[optB88-vdW] Si4C3Ge (Pm), neutral Si-on-Ge antisite, 32-atom cell, from the pure elements (remark: doubtful: it includes the strain energy of another functional's geometry): ΔEf = -0.57 eV
[GGA-PBEsol] ordered W0.8Mo0.2 (I4/m), neutral antisite tungsten on the molybdenum sublattice (W(Mo)), W-rich case, periodic cell with 25 atoms: ΔEf = 0.01 eV
[GGA-PBEsol] Ba4Bi2S (C2/m), neutral S vacancy, 28-atom cell, from the pure elements: ΔEf = 4.32 eV
[r²SCAN] YbCu4In (F-43m), neutral Yb vacancy, 24-atom cell, from the pure elements (remark: doubtful): ΔEf = 2.45 eV
[PET-OMat-S (machine-learned potential)] ordered PbS0.25Se0.75 (Pmm2), neutral interstitial selenium (Se(i)), 32-atom supercell, elemental reference states (remark: doubtful: it includes the strain energy of another functional's geometry): ΔEf = 1.97 eV
[SOGGA] Ir1 Mn8 Nb3 (P3m1), neutral antisite niobium on the manganese sublattice (Nb(Mn)) (site 1 of 4), 36-atom supercell, elemental reference states (remark: doubtful: it includes the strain energy of another functional's geometry): ΔEf = 1.10 eV
[GGA-PBEsol] In4 Pd3 Pt1 (R3), neutral interstitial palladium (Pd(i)), 32-atom supercell, elemental reference states: ΔEf = 2.23 eV
[DFT-LDA] MgY2ZrO6 (P21/c), neutral Mg vacancy, 40-atom cell, from the pure elements (remark: doubtful: it includes the strain energy of another functional's geometry): ΔEf = 9.77 eV
[TM] Ca1 P1 Pt1 (P-3m1), neutral vacant platinum site (Va(Pt)), 54-atom supercell, elemental reference states (remark: doubtful: it includes the strain energy of another functional's geometry): ΔEf = 1.42 eV
[r²SCAN] RbScTe2 (P63/mmc), neutral Rb vacancy, 32-atom cell, from the pure elements (remark: doubtful): ΔEf = 2.47 eV
[PET-OMat-S (machine-learned potential)] Al2 As3 In1 (P3m1), neutral vacant arsenic site (Va(As)) (site 3 of 6), 36-atom supercell, elemental reference states: ΔEf = 3.76 eV
[HSE] Pb4S3Se (P-1), neutral Pb vacancy (next to 4 S and 2 Se), 32-atom cell, from the pure elements (remark: doubtful: it includes the strain energy of another functional's geometry): ΔEf = 2.73 eV
[DFT-LDA] In7PAsSb5 (P1), neutral As-on-Sb antisite (site 3 of 5), 28-atom cell, from the pure elements (remark: doubtful: it includes the strain energy of another functional's geometry): ΔEf = -0.02 eV
[GGA-PBEsol] Cu3 Ge1 La2 (Fmmm), neutral vacant lanthanum site (Va(La)) (next to 8 Cu and 4 Ge), 36-atom supercell, elemental reference states: ΔEf = 3.73 eV
[GGA-PBEsol] Au6 Ti1 Y1 (Pmm2), neutral vacant yttrium site (Va(Y)), 32-atom supercell, elemental reference states: ΔEf = 3.99 eV
[MACE-MPA-0 (machine-learned potential)] Al1 Cd3 In1 O6 (R3m), neutral vacant oxygen site (Va(O)) (site 3 of 6), 33-atom supercell, elemental reference states: ΔEf = 2.69 eV
[GGA-PBEsol] Mg1 N1 Y3 (Pm-3m), neutral vacant magnesium site (Va(Mg)), 40-atom supercell, elemental reference states: ΔEf = 2.23 eV
[HSE] Hg3 Se2 Te4 Zn3 (Cm), neutral vacant mercury site (Va(Hg)) (site 2 of 3), 36-atom supercell, elemental reference states (remark: doubtful: it includes the strain energy of another functional's geometry): ΔEf = 1.71 eV
[HSE] Pb4 S4 Se1 Sn1 (C2/m), neutral oxygen interstitial (O(i)), 30-atom supercell, elemental reference states (remark: doubtful: it includes the strain energy of another functional's geometry): ΔEf = -0.30 eV
[GGA-PBEsol] Mg7InSn2 (I4/mmm), neutral Mg-on-Sn antisite, 30-atom cell, from the pure elements: ΔEf = 1.57 eV
[r2SCAN+D4] Cd2 Hg5 Te7 (I-4m2), neutral vacant cadmium site (Va(Cd)), 28-atom supercell, elemental reference states (remark: doubtful: it includes the strain energy of another functional's geometry): ΔEf = 2.79 eV
[PET-MAD-S 1.6 (machine-learned potential)] Ti3Te2 (I4/mmm), neutral Ti vacancy (10-fold site), 45-atom cell, Ti-rich (remark: doubtful: it includes the strain energy of another functional's geometry): ΔEf = 2.52 eV
[DFT-LDA] Ca1 O6 Pb1 Ti2 (Amm2), neutral vacant titanium site (Va(Ti)), 30-atom supercell, elemental reference states (remark: doubtful: it includes the strain energy of another functional's geometry): ΔEf = 13.44 eV
[r²SCAN] Ge1 N2 Sr1 (P21/c), neutral vacant strontium site (Va(Sr)), 32-atom supercell, elemental reference states: ΔEf = 6.28 eV
[r²SCAN] chromium diboride (CrB2) (P63/mmc), neutral vacant boron site (Va(B)) (site 2 of 3), B-rich case, periodic cell with 48 atoms: ΔEf = 1.42 eV
[r2SCAN+SOC] Ta1 Ti1 W2 (P4mm), neutral antisite tungsten on the titanium sublattice (W(Ti)), 32-atom supercell, elemental reference states (remark: doubtful: it includes the strain energy of another functional's geometry): ΔEf = -0.54 eV
[r²SCAN] Zn6S3SeTe2 (Cm), neutral S vacancy (site 1 of 3), 24-atom cell, from the pure elements: ΔEf = 3.87 eV
[GGA-PBEsol] Ge2 Mn2 Yb1 (I4/mmm), neutral vacant germanium site (Va(Ge)), 25-atom supercell, elemental reference states: ΔEf = 3.13 eV
[r²SCAN] Cu7 Zn1 (Fm-3m), neutral carbon interstitial (C(i)), Cu-rich case, periodic cell with 32 atoms: ΔEf = 2.62 eV
[r²SCAN] Ti4ZnInN2 (P-6m2), neutral Ti-on-In antisite, 32-atom cell, from the pure elements: ΔEf = 0.60 eV
[r²SCAN] SrCu3O4 (Cmmm), neutral Cu interstitial, 32-atom cell, from the pure elements: ΔEf = 1.45 eV
[r2SCAN+D3(BJ)] Ac3O4I (P4/mmm), neutral O interstitial, 32-atom cell, from the pure elements: ΔEf = 0.36 eV